Simulation summary

crystal	space group	case	functional	result
Cu2CoSiO5	C2/m, monoclinic	-	PBEsol	N(E) within ~0.4 eV of EF 0.576 states/eV per atom; degree of spin polarisation around EF -32.83 %; max. atomic spin moment ms 2.498 μ_B
CuAl6	R-3, rhombohedral	-	WC	N(E) within ~0.4 eV of EF 0.401 states/eV per atom
Ba3Ca	P4/mmm	neutral Ba vacancy (next to 12 Ba and 2 Ca), 32-atom cell	r2SCAN	N(E) within ~0.4 eV of EF 1.522 states/eV per atom
Mg3Cu8In	P3m1	Ca substituting for Mg (next to 12 Cu, 1 In and 3 Mg), 1 in 9	PBEsol	N(E) within ~0.4 eV of EF 0.370 states/eV per atom
Ti2Ta5	I4/mmm	neutral C interstitial, 35-atom cell	r2SCAN	N(E) within ~0.4 eV of EF 1.306 states/eV per atom
Pd2Si (palladium silicide)	P31m, trigonal	Mg_Pd (4-fold site), site fraction 1/18	r2SCAN	N(E) within ~0.4 eV of EF 0.165 states/eV per atom
MoPtNi2	Pnma, orthorhombic	Au_Pt, site fraction 1/8	r2SCAN	N(E) within ~0.4 eV of EF 0.741 states/eV per atom
A15 Mo3Al	Pm-3n	-	HSEsol	N(E) within ~0.4 eV of EF 0.331 states/eV per atom
CePd2In8	C2/m, monoclinic	-	PBEsol	N(E) within ~0.4 eV of EF 1.425 states/eV per atom
Hf3S2SeTe3	Cm, monoclinic	Bi_Hf (next to 2 S, 1 Se and 3 Te), site fraction 1/9	OFR2	N(E) within ~0.4 eV of EF 0.204 states/eV per atom
In5N3P2	R3m, rhombohedral	-	mBEEF	N(E) within ~0.4 eV of EF 0.073 states/eV per atom
SrNiSnSi	Pm, monoclinic	-	SOGGA11	N(E) within ~0.4 eV of EF 0.476 states/eV per atom